First-principles data

| compound | system | functional | remark | O 1s core-electron binding energy (CEBE) from the adsorbate-free substrate's vacuum level on a scale anchored to one measured line [eV] | ΔE<sub>B</sub>(O 1s) relative to the substrate line [eV] |
|---|---|---|---|---|---|
| dried a-SiO<sub>2</sub> slab with a free OH coverage of 1.4 nm⁻² and strained Si exposed at the surface | O atom (in C5HF6O2; bonded to C) of reacted hexafluoroacetylacetone (enol) (split into C5HF6O2 (on Si) and H (on O)), coverage 0.69 per nm² | PBEsol ΔSCF on r2SCAN+rVV10 geometries | its lab check passed, but had no case like this; one small patch, and a learned potential made the glass; the surface is metastable, as it has a lower form; other products may be lower | 537.84 | -0.34 |